Calculated properties

DFT-PBEsol run on orthorhombic Na2MnS2 (space group Ibam, no. 72) (remark: not the ground state) finished: density = 2.564 g/cm³, mean distance to the nearest neighbour = 2.538 Å, lattice constant a = 6.530 Å, lattice constant b = 11.06 Å, lattice constant c = 5.919 Å, mean distance from the Mn site to its 4 nearest neighbours = 2.389 Å
DFT-HSE06 run on tetragonal Pb2AlBiO6 (space group I4/m, no. 87) finished: density = 9.765 g/cm³, mean distance to the nearest neighbour = 2.089 Å, lattice constant a = 5.604 Å, lattice constant c = 8.083 Å, mean distance from the Pb site to its 8 nearest neighbours = 2.722 Å
DFT-r2SCAN run on Ti2Nb6C4AsP3 (space group Cm) finished: density = 6.657 g/cm³, mean distance to the nearest neighbour = 2.297 Å, lattice constant a = 23.88 Å, lattice constant b = 3.284 Å, lattice constant c = 5.692 Å, β of the conventional cell = 103.8 °
DFT-PBEsol run on tetragonal RbLiZnTe2 (space group I-4m2, no. 119) finished: density = 4.772 g/cm³, mean distance to the nearest neighbour = 2.922 Å, lattice constant a = 4.382 Å, lattice constant c = 14.97 Å, mean distance from the Rb site to its 8 nearest neighbours = 3.769 Å
DFT-r2SCAN run on cubic Sn3InN (space group Pm-3m, no. 221) finished: density = 7.226 g/cm³, mean distance to the nearest neighbour = 2.605 Å, lattice constant a = 4.812 Å, mean distance from the Sn site to its 2 nearest neighbours = 2.406 Å
DFT-HSE06 run on orthorhombic K3SbO4 (space group Imm2, no. 44) finished: density = 2.654 g/cm³, mean distance to the nearest neighbour = 2.122 Å, lattice constant a = 6.406 Å, lattice constant b = 8.592 Å, lattice constant c = 6.891 Å
DFT-PBEsol run on orthorhombic CsErCdSe3 (space group Cmcm, no. 63) finished: density = 5.902 g/cm³, mean distance to the nearest neighbour = 2.807 Å, lattice constant a = 4.229 Å, lattice constant b = 15.79 Å, lattice constant c = 10.94 Å, mean distance from the Er site to its 6 nearest neighbours = 2.881 Å
DFT-r2SCAN run on hexagonal Fe2Co7 (space group P-62m, no. 189) finished: density = 8.754 g/cm³, mean distance to the nearest neighbour = 2.396 Å, lattice constant a = 6.910 Å, lattice constant c = 2.405 Å, mean distance from the Co site to its first shell of neighbours = 2.516 Å
DFT-PBEsol run on Zr3Si5C8 (space group P3m1) finished: density = 4.265 g/cm³, mean distance to the nearest neighbour = 1.944 Å, lattice constant a = 3.237 Å, lattice constant c = 21.89 Å, mean distance from the Zr site to its 4 nearest neighbours = 2.133 Å
DFT-PBEsol run on cubic Y2MnS4 (space group Fd-3m, no. 227), +2% uniaxial strain along [001] finished: density = 3.657 g/cm³, mean distance to the nearest neighbour = 2.497 Å, shortest distance from S to its first shell of neighbours = 2.412 Å, longest distance from S to its first shell of neighbours = 2.724 Å, mean transverse strain = -0.734 % [observed: unstrained Y2MnS4 (orthorhombic, Cmcm): density = 3.94 g/cm³]
DFT-r2SCAN run on NiTlTe (space group C2/m) finished: density = 8.639 g/cm³, mean distance to the nearest neighbour = 2.575 Å, lattice constant a = 12.22 Å, lattice constant b = 3.854 Å, lattice constant c = 6.390 Å, β of the conventional cell = 93.39 °
DFT-HSE06 run on orthorhombic TlNa4Cl5 (space group Immm, no. 71) finished: density = 3.102 g/cm³, mean distance to the nearest neighbour = 2.829 Å, lattice constant a = 4.066 Å, lattice constant b = 5.988 Å, lattice constant c = 20.83 Å, mean distance from the Tl site to its 6 nearest neighbours = 3.109 Å